Computed values

The reaction Sn(SCH3)* + CH3SH(g) → Sn(SCH3)2* + H* (on O) at a top Sn atom (originally bonded to 5 O) on bare rutile SnO2(110) (1.29 nm² cell) was studied in rev-vdW-DF2//r²SCAN+rVV10 (remark: not checked against measurements; a state may be metastable; sensitive to the slab's thickness), where its reaction energy of the ligand's uptake equals -0.75 eV.
Within HSE06-D3(BJ)//r²SCAN+rVV10, the reaction Co(Me2amd)* + H(Me2amd)(g) → Co(Me2amd)2* + H* (on O) (Me2amd = N,N'-dimethylacetamidinate) at a top Co atom (originally bonded to 5 O) on bare CoO(100) (1.42 nm² cell) (remark: not checked against measurements; a state may be metastable; crowded by its periodic images; includes a rearrangement of the surface) is found to have a reaction energy of the ligand's uptake of -1.10 eV.
The reaction SrI* + F* + HI(g) → SrI2* + HF(g) at a top Sr atom (originally bonded to 7 F) on SrF₂(111) surface (cell area 1.29 nm²) was studied in ωB97M-V//r²SCAN+rVV10 (remark: not checked against measurements; a state may be metastable), where its reaction energy of the ligand's uptake equals -0.09 eV.
Within r²SCAN+rVV10, the reaction NiCl2* + pyridine(g) → NiCl2(py)* (py = pyridine) at a top Ni atom (originally bonded to 5 O) on bare (100) facet of NiO (cell area 1.38 nm²) (remark: not checked against measurements) is found to have a reaction energy of the ligand's uptake of -1.52 eV.
Within ωB97M-V//r²SCAN+rVV10, the reaction Mn* + dmpe(g) → Mn(dmpe)* (dmpe = 1,2-bis(dimethylphosphino)ethane) at a top Mn atom (originally bonded to 5 Cl) on MnCl₂(10-14) surface (cell area 1.58 nm²) (remark: not checked against measurements) is found to have a reaction energy of the ligand's uptake of -2.09 eV.
Within HSE06-D3(BJ)//r²SCAN+rVV10, the reaction Zr* + TMEDA(g) → Zr(TMEDA)* (TMEDA = tetramethylethylenediamine) at a top Zr atom (originally bonded to 6 F) on ZrF₄ in the amorphous phase (cell area 1.39 nm²) (remark: not checked against measurements; one site of one small amorphous model) is found to have a reaction energy of the ligand's uptake of -2.34 eV.
Within RPBE//r²SCAN+rVV10, the reaction Sc(dmae)* + F* + Hdmae(g) → Sc(dmae)2* + HF(g) (dmae = 2-dimethylaminoethoxide) at a top Sc atom (originally bonded to 5 F) on ScF₃(100), fivefold site (cell area 1.62 nm²) (remark: not checked against measurements; a state may be metastable; includes a rearrangement of the surface) is found to have a reaction energy of the ligand's uptake of 0.63 eV.
The reaction Al* + CH3COOH(g) → Al(CH3COO)* + H* (on O) at a top Al atom (originally bonded to 3 O) on bare α-Al2O3(0001) (1.37 nm² cell) was studied in RPBE//r²SCAN+rVV10 (remark: not checked against measurements), where its reaction energy of the ligand's uptake equals -1.80 eV.
The reaction Cr* + F* + HCl(g) → CrCl* + HF(g) at a top Cr atom (originally bonded to 5 F) on CrF₃(01-12), fivefold site (cell area 1.27 nm²) was studied in r²SCAN+rVV10 (remark: not checked against measurements; a state may be metastable), where its reaction energy of the ligand's uptake equals -0.17 eV.
Within rev-vdW-DF2//r²SCAN+rVV10, the reaction Al(C2H5)2* + F* + C2H6(g) → Al(C2H5)3* + HF(g) at a top Al atom (originally bonded to 6 F) on sixfold-coordinated site on the α-AlF₃ (01-12) surface (cell area 1.92 nm²) (remark: not checked against measurements; a state may be metastable) is found to have a reaction energy of the ligand's uptake of 2.96 eV.
The reaction Ga* + F* + SiBr4(g) → GaBr* + SiFBr3(g) at a top Ga atom (originally bonded to 5 F) on GaF3(01-12) at its fivefold site (2.01 nm² cell) was studied in ωB97M-V//r²SCAN+rVV10 (remark: not checked against measurements; a state may be metastable), where its reaction energy of the ligand's uptake equals -0.79 eV.
The reaction HfCl2* + F* + SiCl4(g) → HfCl3* + SiFCl3(g) at a top Hf atom (originally bonded to 6 F) on HfF₄(-111) surface (cell area 1.78 nm²) was studied in HSE06-D3(BJ)//r²SCAN+rVV10 (remark: not checked against measurements; a state may be metastable), where its reaction energy of the ligand's uptake equals -0.03 eV.
The reaction In* + CH3CN(g) → In(CH3CN)* at a top In atom (originally bonded to 6 F) on InF₃(01-12) surface (cell area 1.17 nm²) was studied in r²SCAN+rVV10 (remark: not checked against measurements), where its reaction energy of the ligand's uptake equals -0.88 eV.
Within RPBE//r²SCAN+rVV10, the reaction HfI2* + F* + SiI4(g) → HfI3* + SiFI3(g) at a top Hf atom (originally bonded to 6 F) on HfOF₂ in the amorphous phase (cell area 1.39 nm²) (remark: not checked against measurements; a state may be metastable; one site of one small amorphous model) is found to have a reaction energy of the ligand's uptake of -0.16 eV.
The reaction Cu(NH2)* + Cl* + NH3(g) → Cu(NH2)2* + HCl(g) at a top Cu atom (originally bonded to 4 Cl) on CuCl2(001) (1.67 nm² cell) was studied in RPBE//r²SCAN+rVV10 (remark: not checked against measurements; a lower magnetic state may exist; another spin state is close in energy; its electronic state is in doubt), where its reaction energy of the ligand's uptake equals 0.40 eV.
Within RPBE//r²SCAN+rVV10, the reaction Li* + en(g) → Li(en)* (en = ethylenediamine) at a top Li atom (originally bonded to 5 F) on LiF(100) surface (cell area 1.18 nm²) (remark: not checked against measurements) is found to have a reaction energy of the ligand's uptake of 0.00 eV.
The reaction MgCl2* + en(g) → MgCl2(en)* (en = ethylenediamine) at a top Mg atom (originally bonded to 5 O) on bare (100) facet of MgO (cell area 1.41 nm²) was studied in RPBE//r²SCAN+rVV10 (remark: not checked against measurements; a state may be metastable), where its reaction energy of the ligand's uptake equals -0.44 eV.
The reaction Ga(tfac)* + Cl* + Htfac(g) → Ga(tfac)2* + HCl(g) (tfac = trifluoroacetylacetonate) at a top Ga atom (originally bonded to 3 N and 2 Cl) on GaN(0001) with 0.75 ML Cl (relative to top-layer Ga) (cell area 1.05 nm²) was studied in r²SCAN+rVV10 (remark: not checked against measurements; a state may be metastable; crowded by its periodic images; the polar slab has an unscreened field), where its reaction energy of the ligand's uptake equals 2.75 eV.
Within RPBE//r²SCAN+rVV10, the reaction ZnBr* + F* + HBr(g) → ZnBr2* + HF(g) at the added Zn atom (originally bonded to 5 F) on ZnF₂(110) with a single ZnF₂ unit added (cell area 1.65 nm²) (remark: not checked against measurements) is found to have a reaction energy of the ligand's uptake of -0.30 eV.
The reaction Mg(OiPr)* + F* + iPrOH(g) → Mg(OiPr)2* + HF(g) at a top Mg atom (originally bonded to 5 F) on MgF2(110) (1.58 nm² cell) was studied in r²SCAN+rVV10 (remark: not checked against measurements; a state may be metastable), where its reaction energy of the ligand's uptake equals 1.23 eV.
The reaction Hf(CO)* + CO(g) → Hf(CO)2* at a top Hf atom (originally bonded to 6 F; already out on the surface, 6.3 Å from its lattice site) on fluorinated (-111) facet of m-HfO₂ carrying 18.3 F per square nanometre (rebuilt surface structure, A_cell = 1.31 nm²) was studied in rev-vdW-DF2//r²SCAN+rVV10 (remark: not checked against measurements; a state may be metastable; the surface has many rebuilt forms, and lower ones may exist; the surface is metastable, as it has a lower form), where its reaction energy of the ligand's uptake equals -0.30 eV.
The reaction Cu(NMe3)* + NMe3(g) → Cu(NMe3)2* at a top Cu atom (originally bonded to 3 Cl) on CuCl(110) surface (cell area 1.60 nm²) was studied in r²SCAN+rVV10 (remark: not checked against measurements; the whole slab distorted, so it may not be the real surface), where its reaction energy of the ligand's uptake equals -0.72 eV.
The reaction Mg(SCH3)* + Cl* + CH3SH(g) → Mg(SCH3)2* + HCl(g) at a top Mg atom (originally bonded to 5 Cl) on MgCl₂(10-14) surface (cell area 1.56 nm²) was studied in rev-vdW-DF2//r²SCAN+rVV10 (remark: not checked against measurements), where its reaction energy of the ligand's uptake equals 0.65 eV.